| Compound | Symmetry | Functional | Result |
|---|---|---|---|
| FeRh₈ | P3̄m1, trigonal | PBE | calculated band gap 0.0 eV |
| ScRhBi | F-43m | r²SCAN | volume per atom 22 Å^3/atom |